Sr₄Te₃ [R3̄m] by r2SCAN+rVV10 -> monolayer strain on release from the crystal -0.8 %, bulk layer spacing d 15.26 Å, min. interlayer contact length 4.43 Å
GdBiO₂Br₂ [P4mm] by r2SCAN+rVV10 -> monolayer strain on release from the crystal -0.6 %, bulk layer spacing d 8.02 Å, min. interlayer contact length 3.72 Å
Ni₂SbTe₂ [P6₃/mmc] by r2SCAN+rVV10 -> monolayer strain on release from the crystal -1.1 %, bulk layer spacing d 7.95 Å, min. interlayer contact length 3.67 Å
YCl₃ (yttrium trichloride) [P3̄1c] by r2SCAN+rVV10 -> monolayer strain on release from the crystal 0.3 %, bulk layer spacing d 5.92 Å, min. interlayer contact length 3.70 Å
MnPS₃ (manganese thiophosphate) [C2/m] by r2SCAN+rVV10 -> monolayer strain on release from the crystal 0.0 %, bulk layer spacing d 6.48 Å, min. interlayer contact length 3.78 Å
Ca₂P₂S₆ [C2/m] by r2SCAN+rVV10 -> monolayer strain on release from the crystal 0.0 %, bulk layer spacing d 6.58 Å, min. interlayer contact length 3.72 Å
HgSnSe [R3m] by r2SCAN+rVV10 -> monolayer strain on release from the crystal 0.2 %, bulk layer spacing d 8.61 Å, min. interlayer contact length 3.69 Å
CoAl₂Se₄ [R3̄m] by r2SCAN+rVV10 -> monolayer strain on release from the crystal 0.0 %, bulk layer spacing d 12.81 Å, min. interlayer contact length 4.01 Å
Ni₂SbSe₂ [P6₃/mmc] by r2SCAN+rVV10 -> monolayer strain on release from the crystal -0.8 %, bulk layer spacing d 7.48 Å, min. interlayer contact length 3.41 Å
C₁₀H₆CaN₄O₄ [I4₁/amd] by r2SCAN+rVV10 -> monolayer strain on release from the crystal -0.4 %, bulk layer spacing d 6.35 Å, min. interlayer contact length 2.40 Å
Mg₃VCl₈ [R3̄m] by r2SCAN+U+rVV10 -> monolayer strain on release from the crystal 0.0 %, bulk layer spacing d 5.83 Å, min. interlayer contact length 3.73 Å
Pt₂AsTe [R3m] by r2SCAN+rVV10 -> monolayer strain on release from the crystal 0.7 %, bulk layer spacing d 6.52 Å, min. interlayer contact length 3.47 Å